Au2 La3 Rh1 in C2/m by r2SCAN -> volume-normalised absorption cross-section of a small spherical particle in water over 400–700 nm 23 μm²/μm³, volume-normalised absorption cross-section of a small spherical particle in water over 700–1350 nm 3.8 μm²/μm³
Au1 In1 Zr6 in Pm-3 by r2SCAN -> volume-normalised absorption cross-section of a small spherical particle in water over 400–700 nm 16 μm²/μm³, volume-normalised absorption cross-section of a small spherical particle in water over 700–1350 nm 3.1 μm²/μm³